compound; theory; grain boundary energy [J m-2]; excess volume Vex [Å]; area-specific resistance [fΩ m²]
(0001) twist grain boundary (Σ7) of pure Ru; DFT-r2SCAN; 1.181; 0.120; 0.615